formula	symmetry	case	functional	remark	result
Ga₄N₃P	R3m	at 2 GPa	PET-OMAD-S (machine-learned potential)	-	volume 13.0 Å³/atom
Cd5HgS3TeSe2	Cm	-0.8% biaxial strain in the (001) plane	DFT (r2SCAN)	-	energy relative to the unstrained cell 0.846 meV/atom; mean in-plane stress, positive in tension -0.516 GPa
HfV₂C₂	Immm	on the lattice of TiV2C2	MS-B86bl	-	density of states within about 0.2 eV of the Fermi level 0.343 states/eV per atom
La₂Ir₄Si₄ON	P4/mmm	-	MACE-MPA-0 (machine-learned potential)	-	lowest optical phonon at the zone centre (negative if imaginary) 55.24 cm⁻¹
HgBe₂SeTe₂	C222	-	hybrid DFT (HSE06)	doubtful	calculated smallest direct gap 1.177 eV
Cs2LiNF6	Fm-3m	at 9 GPa	DFT (LDA)	-	mean electron effective mass 1.74 m_e
Cr2NiAu	P4/mmm	+2.4% uniaxial strain along [110], other dimensions held	hybrid DFT (HSE06)	-	calculated band gap 0.00 eV
HgF	I4/mmm	-	HSE06+D3	-	calculated smallest direct gap 3.670 eV; hole mass (harmonic mean over directions) 2.726 m_e